Calculated properties

V2RuIrRh8 in C2/m, No. 12 | DFT-r2SCAN | bulk modulus: 284 GPa
MgYPd<sub>5</sub>AsP in P4mm | LAK | theoretical band gap: 0.00 eV
WInO4 in Cmmm, neutral W vacancy, 24-atom cell | optB88-vdW | density of states within about 0.4 eV of the Fermi level: 0.514 states/eV per atom
Rb<sub>2</sub>KYF<sub>6</sub> in P2<sub>1</sub>/c, neutral interstitial potassium (K<sub>i</sub>), 40-atom cell | DFT-PBEsol | theoretical widest gap near the Fermi level: 6.117 eV | theoretical gap between filled and empty levels: 0.000 eV
CdHg<sub>6</sub>SeTe<sub>4</sub>S<sub>2</sub> in Cm | DFT-HSE06 | volume: 31.5 Å³ per atom
CaAg<sub>2</sub> in Imma, hafnium substituting for calcium (Hf<sub>Ca</sub>), 1 in 8 | DFT-r2SCAN (remark: doubtful) | substitution energy: 2.12 eV
Zr<sub>6</sub>CuAs<sub>2</sub> in P-62m, (10-10) surface plane, 12.8 Å film | DFT-PBEsol | surface energy: 1.82 J/m²
Ca<sub>8</sub>BiSbTe<sub>4</sub>Br<sub>2</sub> in C222 | BLYP+D3(BJ) | hole mass (harmonic mean over directions): 0.318 m_e
RbTlAu<sub>2</sub>I<sub>4</sub> in I222, (010) surface plane, 12.8 Å film | DFT (LDA) (remark: doubtful: it includes the strain energy of another functional's geometry) | surface energy: 0.13 J/m²
Ta<sub>2</sub>Nb<sub>5</sub> in I4/mmm, neutral vacancy on the tantalum sublattice (V<sub>Ta</sub>), 35-atom cell, Nb-rich | GAM (remark: doubtful: it includes the strain energy of another functional's geometry) | defect formation energy: 4.34 eV
BaPt2Ga2 in P4/nmm, neutral Ba vacancy, 30-atom cell | DFT-r2SCAN | mean outward shift of the defect site's first shell of neighbours: -0.058 Å | largest shift of a host atom: 0.138 Å
Y2MnGa3 in P63/mmc, (10-10) surface, 9.5 Å film | r2SCAN+rVV10 | net moment: 0.61 μB per atom